HfZrO4 (Pc), Mn on Hf's site, polar orthorhombic phase, Hf and Zr in alternate (001) planes, charge -2, spin 5/2, about C1 symmetry, nucleus: Mn with 6 O at 2.09 to 2.34 Å, part of the defect and with the most spin | PBEsol on HSE06 geometries (remark: transition-metal guests' couplings missed their lab check; the orbital term is left out, and may be large) | ⁵⁵Mn isotropic hyperfine coupling constant -132 MHz | ⁵⁵Mn anisotropic hyperfine coupling b (A∥ = a + 2b) 0.64 MHz
α-Ge, substitutional Mn impurity, at the measured lattice, charge -2, spin 5/2, about Td symmetry, nucleus: Mn with 4 Ge at 2.45 to 2.46 Å, part of the defect and with the most spin | HSE06 hybrid DFT (remark: transition-metal guests' couplings missed their lab check; the orbital term is left out, and may be large) | ⁵⁵Mn isotropic hyperfine coupling constant -48.7 MHz | ⁵⁵Mn anisotropic hyperfine coupling b (A∥ = a + 2b) 0.00 MHz
m-ZrO2, Mn replacing Zr, charge -1, spin 2, about C1 symmetry, nucleus: Mn with 6 O at 1.89 to 2.28 Å, part of the defect and with the most spin | PBEsol on HSE06 geometries (remark: transition-metal guests' couplings missed their lab check; the orbital term is left out, and may be large) | ⁵⁵Mn isotropic hyperfine coupling constant -107 MHz | ⁵⁵Mn anisotropic hyperfine coupling b (A∥ = a + 2b) 28.2 MHz